Simulation summary

SrSn5Te7 (Cmcm) | r2SCAN+rVV10 | nearest neighbours (Sn–Te): 2.93 Å | nearest neighbours (Sr–Te): 3.26 Å